Calculated properties

r2SCAN gives an In atom (with a share of the trapped electrons; neighbours O at 2.09, 2.20, 2.31 and 2.32 Å; nearest metal In at 2.89 Å; 2.71 Å from the defect) at interstitial H (charge -1; as a hydroxyl; nearest metals Ga at 2.5 Å, In at 2.7 Å, In at 2.9 Å, In at 2.9 Å and In at 2.9 Å) in a-InGaZnO (In:Ga:Zn = 10:1:1) (remark: a learned potential made the glass; metals trap two of the electrons, and in HSE06 such forms are almost never as stable as charge +1) a number of s electrons gained within the atom's sphere on introducing the defect of 0.15.

rev-vdW-DF2 gives intralayer Nb interstitial in free-standing monolayer 2H-MoS2 (remark: the same atoms are lower as another defect; such values missed their lab check) a (-/0) acceptor level above the valence band of 1.11 eV, a (-/0) acceptor level below the conduction band of 0.62 eV and a (0/-1) charge transition level relative to the vacuum level of -5.05 eV.

HSE06-D3(BJ)//r2SCAN+rVV10 gives the etch step *SnF + HF(g) → *SnF-F + H (on 1 O) (HF splitting its H-F bond; once the site has reacted with 1 HF) on bare rutile SnO2(110) (1.29 nm² cell) (remark: not checked against measurements; a barrierless path may exist; a higher saddle may lie on the way; sensitive to the slab's thickness) an Ea (from the adsorbed state) of 0.85 eV, a barrier height relative to the separated reactants of -0.20 eV and a reverse barrier height of 0.14 eV.

RPBE on r2SCAN+rVV10 geometries gives a short-circuited metal-insulator-metal stack (metal: Mo(110), insulator: wurtzite Al0.67Sc0.33N(0001)) (8 cation planes thick, ordered alloy with zigzag chains of the rarer cation, bcc Mo strained to fit the film, abrupt single-domain model, with Al in place of all the outermost cations at its top interface, at the top electrode) (remark: the same calculation in r2SCAN+rVV10 missed its lab check; includes any change in the interface's bonding) a ferroelectric modulation of the electron barrier height (polarisation away from minus towards the electrode) of -0.36 eV.

harmonic transition-state theory on rev-vdW-DF2 gives the reaction Al(N(CH3)3)* → Al* + N(CH3)3* on Al-terminated D023-ZrAl3(110) (remark: this method missed its lab check on barriers) a log10 of the forward rate coefficient in s⁻¹ at 200 °C of 9.4, a log10 of the forward rate coefficient in s⁻¹ at 300 °C of 10.1, a log10 of the forward rate coefficient in s⁻¹ at 400 °C of 10.6 and a log10(k_rev/s⁻¹) at 300 °C, per site at unit coverages of 7.3.

optB88-vdW//rev-vdW-DF2 predicts that NiI2 adsorbed on Al-terminated NiAl(100) (remark: the same calculation in rev-vdW-DF2 missed its lab check on binding energies) has a harmonic Gibbs free energy of adsorption at 10 Pa and 200 °C of -4.10 eV, a harmonic Gibbs free energy of adsorption at 10 Pa and 300 °C of -3.83 eV and a harmonic Gibbs free energy of adsorption at 10 Pa and 400 °C of -3.56 eV.

HSE06//r2SCAN+rVV10 gives 4H-SiC(000-1):H (one H per top C atom) following adsorption of 12.2 H per square nanometre (A = 0.98 nm² per surface cell) (remark: a rebuilt layer, which a real surface needn't reach; on the hexagonally stacked one of this polytype's two terraces; r2SCAN+rVV10 missed its lab check on level shifts) a highest occupied state of the slab's upper half relative to the vacuum level of -5.18 eV and a conduction band minimum of the slab's upper half relative to vacuum of -1.68 eV.

ωB97X-D3(BJ) predicts that gaseous NbF5(NHMe2) (name: (dimethylamine)pentafluoroniobium) has a ZPE correction of 2.954 eV.

LAK on r2SCAN geometries predicts that an O atom (bonded to 1 In and 3 Zn; 3.17 Å from the defect) at an O vacancy with one H 2.4 Å away (charge -1; as H on metal; the missing O was bonded to 1 In and 3 Zn; the metals nearest to the vacant site are In at 1.7 Å, Zn at 1.8 Å, Zn at 2.0 Å, Zn at 2.3 Å and In at 3.3 Å) in amorphous In-Zn oxide (In:Zn = 1:3) (remark: such values missed their lab check; a learned potential made the glass; it may ionize in a larger cell; metals trap two of the electrons, and in HSE06 such forms are almost never as stable as charge +1) has a ¹⁷O quadrupole coupling constant (C_Q) of -2.38 MHz.

ωB97X-D3(BJ) gives the reactant adduct in the vapor-phase ligand-exchange step NiCl2 + Zn(C2H5)2 → Ni(C2H5)Cl + Zn(C2H5)Cl (multiplicity = 3) a zinc–chlorine distance for the bond that the reaction forms of 2.41 Å and a Mayer bond order of the Zn–Cl bond formed in the reaction of 0.45.

r2SCAN ΔSCF on HSE06 geometries predicts that an As atom (bonded to 1 As at 2.51 Å and 2 Ga at 2.52 to 2.56 Å; 0.0 Å from the defect's centre; 0.8 Å into the GaAs from the interface) at an As dangling bond (backed by two Ga) (charge +1; 0.8 Å into the GaAs from the interface) in a stack of Al2O3 on GaAs(001) (As-term.) (remark: atoms' shifts narrowly missed their lab check; one small model of the interface) has a ΔEB(As 3d) relative to the same atom in the defect-free system of 0.26 eV.

rev-vdW-DF2 with HSE06 band edges gives Ar_i in cubic GaAl3P4 (P-43m) (chemically ordered alloy, elemental reservoirs (Δμi = 0 for all species)) (remark: a lower state may be missing; not checked against measurements) a formation energy with the Fermi level at midgap of 5.13 eV and a defect charge state q (EF at midgap) of 0.00 e.

r2SCAN molecular dynamics gives the recoil ejection of OH from the surface of originally bare, Si–O–Si-bridged α-quartz SiO2(0001) to which HCl has been added at 3.5 per nm² (single trajectory, recoil energy 6.983 eV, whole OH group kicked along the outward surface normal, 1 O–Si bond to the surface, group's O atom 0.72 Å below the topmost atom, 1.44 nm² cell, 0 K) a magnetization integrated over the atomic spheres of the OH at 6.38 fs of 0.00 Bohr magnetons, a magnetization integrated over the atomic spheres of the OH at 14.39 fs of 0.00 Bohr magnetons, a magnetization integrated over the atomic spheres of the OH at 24.89 fs of 0.51 Bohr magnetons, a magnetization integrated over the atomic spheres of the OH at 41.39 fs of 0.67 Bohr magnetons and a magnetization integrated over the atomic spheres of the OH at 62.39 fs of 0.70 Bohr magnetons.

r2SCAN with HSE06 band edges predicts that Pt_Ta in ferroelectric lithium metatantalate (remark: a further charge may be stable; the carriers may be the host's own; a charge may not be stable) has a maximum stable charge state of 3 e.

rev-vdW-DF2 with spin-orbit coupling gives an AbbA-BccB-CaaC-BccB-stacked 4-layer GaS (atomic planes listed from the bottom, A/B/C for anions and a/b/c for cations) (remark: not checked against measurements) an atom-averaged electrostatic potential of layer 2 minus that of layer 1 (counting from the bottom) of -8.5 mV, an atom-averaged electrostatic potential of layer 3 minus that of layer 2 (counting from the bottom) of -17.1 mV and an atom-averaged electrostatic potential of layer 4 minus that of layer 3 (counting from the bottom) of 8.5 mV.

binary-encounter-Bethe (BEB) theory on Hartree-Fock orbitals with an ωB97M-V threshold gives gaseous InCl3(NCMe) (name: (acetonitrile)trichloroindium) (remark: this method missed its lab check) a maximum total ionisation cross section by electron impact of 18.9 Å².